Computed values

Crystal	Space group	Functional	Result
ordered Ba0.5Sr0.5Ag5	Pmmm, orthorhombic	r2SCAN	reflectance (450 nm) 70 %; reflectance (550 nm) 76 %; reflectance (633 nm) 78 %; reflectance (650 nm) 79 %
Rb3Ce2AcTe6	C2/m, monoclinic	r2SCAN+rVV10	field gradient Vzz (Ac) 6.73 ×10²¹ V/m²; field gradient's asymmetry (Ac) 0.03
Sn3O4	P4_2/mbc, tetragonal	r2SCAN shifted to the HSE06 gap	calculated onset above band gap 0.10 eV; onset of direct absorption at 10 per μm 3.09 eV; direct absorption at 589 nm 0.00 per μm; efficiency of an ideal solar cell 0.5 μm thick by direct absorption 12.3 %
Li2AgCuS2	Ibam	r2SCAN + SOC	valence spin splitting 0.00 meV; valence spin splitting coefficient α 0.00 eV Å; conduction spin splitting 0.00 meV; conduction spin splitting coefficient α 0.00 eV Å